Calculated properties

Within r²SCAN+rVV10 with HSE06 band edges, a film of AlF3(0001) [R-3c] on MoTe2(0001) [P63/mmc] is found to have a valence-band offset (AlF3 minus MoTe2) of -9.37 eV and a conduction-band offset (AlF3 minus MoTe2) of 0.167 eV.